First-principles data

Q: What does CAM-B3LYP give for ordered MgSnSe<sub>1.5</sub>Te<sub>0.5</sub> in Cm, no. 8 (-3% biaxial strain in the (100) plane, other dimensions held)?
A: The computed VBM–CBM gap is 2.46 eV.

Task: estimate the GW (G₀W₀@r²SCAN) result for SnPb<sub>7</sub>S<sub>8</sub> in Fm-3m, no. 225.
Answer: computed VBM–CBM gap 0.19 eV

Task: estimate the mBJ result for wurtzite AlP.
Answer: computed VBM–CBM gap 2.70 eV
When AlP (zincblende, F-43m) is measured, the band gap is 2.45 eV (298 K, indirect).

Task: estimate the HSE06 result for CuKCl<sub>2</sub> in R-3m, no. 166 (+1% biaxial strain in the (0001) plane).
Answer: computed VBM–CBM gap 4.77 eV